Simulation summary

We ran GGA-PBEsol on Nb6NiCu (space group I4/mmm) and found that its average DOS within approximately ±0.4 eV of the Fermi level is 0.976 states/eV per atom. We ran mBEEF on Pd2AuSnSb (space group P3m1) and found that its average DOS within approximately ±0.4 eV of the Fermi level is 0.384 states/eV per atom. When a Ge-for-In substitution in rhombohedral SrAu2In (space group R-3m) (1 in 8) is calculated with vdW-DF2, the average DOS within approximately ±0.4 eV of the Fermi level is 0.487 states/eV per atom. We ran WC on orthorhombic Zn8S3O2SeTe2 (space group Pmm2) and found that its average DOS within approximately ±0.4 eV of the Fermi level is 0.119 states/eV per atom. When a neutral Rh monovacancy in monoclinic HfZr2Rh2NiAl3 (space group Cm) (27-atom cell) is calculated with optB88-vdW, the average DOS within approximately ±0.4 eV of the Fermi level is 0.587 states/eV per atom. We ran HSE on cubic HfZrV4 (space group F-43m) and found that its average DOS within approximately ±0.4 eV of the Fermi level is 1.611 states/eV per atom. When NiCu4Al2 (space group R3m) is calculated with r²SCAN+rVV10, the average DOS within approximately ±0.4 eV of the Fermi level is 0.397 states/eV per atom. We ran HSE on a Ga-for-Al substitution (next to 3 Al, 2 Ni and 3 Pt) in trigonal PtNi3Cu2Al4 (space group P3m1) (1 in 16) and found that its average DOS within approximately ±0.4 eV of the Fermi level is 0.357 states/eV per atom.